| Crystal | Symmetry | Case | Functional | Calculated widest band gap in the vicinity of the Fermi level [eV] | Calculated energy of the lowest unoccupied state relative to the highest occupied state [eV] |
|---|---|---|---|---|---|
| Mg<sub>3</sub>GaAlN<sub>4</sub> | Cc, #9 | neutral V<sub>Ga</sub> center, 36-atom cell | DFT-r2SCAN | 2.469 | 0.000 |